crystal & symmetry & case & experiment & theory & remark & result \\
\hline
tetragonal InMg$_{3}$Co & P4/mmm & - & - & r²SCAN & - & volume per atom 22.2 A^3/atom \\
tetragonal CrMoNb$_{6}$ & I4/mmm & Mn at the Cr position, 1 in 4 & - & HSE03 & - & electronic density of states near the Fermi level (within about 0.4 eV) 0.910 states/eV per atom \\
B2 FeCo & Pm$\bar{3}$m & - & ordered moment 3.05 μB (ordered CsCl type, for Fe, approximate) & r²SCAN & - & electronic density of states near the Fermi level (within about 0.4 eV) 0.411 states/eV per atom; degree of spin polarisation around E$_{F}$ -35.81 %; maximum local spin moment 3.092 μB \\
tetragonal Ni$_{3}$PtSr$_{2}$Sb$_{4}$ & P$\bar{4}$m2 & - & - & MVS & - & electronic density of states near the Fermi level (within about 0.4 eV) 0.545 states/eV per atom \\
hexagonal ZnSnSeTe & P6$_{3}$mc & sheet, 1 layer & - & sX-LDA & doubtful & ionization potential (IP) 6.59 eV \\
tetragonal potassium μ-oxo-bis(pentachlororuthenate(IV)) & I4/mmm & Se at the Cl position (1-fold site), 1 in 20 & - & HSE06 & - & energy of substitution 0.82 eV \\
cubic InPd$_{2}$Mn(110) surface & Fm$\bar{3}$m & 8.9 Å film & - & AM05 & - & electronic density of states near the Fermi level (within about 0.2 eV) 0.536 states/eV per atom; maximum local spin moment 4.214 μB \\
monoclinic InPd$_{4}$Pt$_{2}$(110) surface & C2/m & 10.7 Å film & - & WC & doubtful: it includes the strain energy of another functional's geometry & surface energy γ 2.01 J/m2 \\
pilsenite (Bi$_{4}$Te$_{3}$) & - & Y at the Bi position (6-fold site), 1 in 16 & - & SOGGA & - & theoretical ε(lowest unoccupied) − ε(highest occupied) 0.084 eV \\
hexagonal InPt$_{2}$Ca(10$\bar{1}$0) surface & P6$_{3}$/mmc & 3.9 Å film & - & rev-vdW-DF2 & - & work function 3.70 eV \\
rhombohedral Ir$_{3}$Hf$_{2}$Y$_{2}$(10$\bar{1}$1) surface & R$\bar{3}$m & 11.7 Å film & - & HSE06 & - & theoretical bandgap energy 0.00 eV \\
tetragonal Pd$_{6}$ScLa & P4/mmm & neutral Sc-on-La antisite defect, 32-atom cell, from the pure elements & - & r²SCAN+SOC & - & E$_{f}$ -0.10 eV \\